Calculated properties

We ran r2SCAN on Hg-doped Σ9 (221)[11̄0] symmetric tilt grain boundary of fcc Al (solute on the Al site 1.8 Å away from the interface plane, boundary area of 0.96 nm² per solute atom) (remark: this method missed its lab check) and found that its E_seg relative to a substitutional site in bulk Al (negative if bound) is -0.27 eV.